Ca2LuSbO6 in R-3 by GGA-PBEsol → electron effective mass m* 0.41 m0
Sr4SnPbS6 in C2 by GGA-PBEsol (remark: doubtful) → electron effective mass m* 0.46 m0
Li3PO4 in I-42m by r²SCAN → electron effective mass m* 0.62 m0
Rb3TaSe2Po2 in Fmm2 by LDA → electron effective mass m* 0.83 m0
Hf2ZrS4Se2 in Cm, ultrathin sheet, 2 layers by HISS+SOC (remark: doubtful) → electron effective mass m* 0.43 m0
H6SeSBr2 in R3m by rev-vdW-DF2 (remark: doubtful: it relaxed to a cell whose proportions differ from the given one's by over 8%) → electron effective mass m* 0.54 m0
BaSeP2O8 in C2/m by optB88-vdW (remark: doubtful) → electron effective mass m* 1.06 m0
Cs2Te3 in Immm by LDA → electron effective mass m* 0.22 m0
Al4SeS3Te2 in Cm by MS0 (remark: doubtful) → electron effective mass m* 0.55 m0
Sr3Al2As4 in C2/m by r²SCAN → electron effective mass m* 0.34 m0
Te2As2S in R-3m, ultrathin sheet, 1 layer by HSE06+D3 → electron effective mass m* 0.10 m0
Cs2MnBr6 in Fm-3m by r²SCAN → electron effective mass m* 0.71 m0
MgCu2SiSTe3 in Cm by LDA (remark: doubtful) → electron effective mass m* 0.16 m0
HfSSe in C2/c by HSE06+D3 (remark: doubtful) → electron effective mass m* 0.53 m0
CdAt2 in R-3m, ultrathin sheet, 2 layers by rVV10 → electron effective mass m* 0.15 m0
Al3GaN3P in Pm by GGA-PBEsol (remark: doubtful: the gap is so narrow that the bands may be inverted) → electron effective mass m* 0.22 m0